{"formula": "interstitial H in amorphous In-Ga oxide (In:Ga = 3:1)", "case": "mean over samples", "xc": "HSE06 (relaxed in HSE06)", "remark": "a learned potential made the glass; not checked against measurements; the RPA puts such levels lower in energy; some of its traps are shallow in r2SCAN, and may ionise in a larger cell", "thermodynamic (+1/-1) level measured downwards from the conduction band minimum, with the site optimized separately for each charge state [eV]": -0.78}
{"formula": "gas-phase reaction CoF(CO)⁻ → Co(CO) + F⁻", "xc": "ωB97M-V//ωB97X-D3(BJ)", "remark": "not checked against measurements; spin-contaminated", "dissociation energy at 0 K [eV]": 3.62}
{"formula": "tetragonal (P42/nmc) Hf0.25Zr0.75O2 with Sc on 6.25% of the cation sites and compensating vacancies on 1.56% of the O sites", "case": "stress-free, one quasi-random Zr23Hf7Sc2O63 cell", "xc": "r2SCAN+rVV10", "volume/cation [Å³]": 33.23}
{"formula": "reaction Ru(CH2CHCH2)2(cod)(g) + 39 O3(g) → Ru(s) + 14 CO2(g) + 39 O2(g) + 11 H2O(g)", "case": "cod: 1,5-cyclooctadiene", "xc": "CCSD(T) with measured sublimation enthalpies", "heat of reaction at 298 K (ΔH) [eV]": -145.23}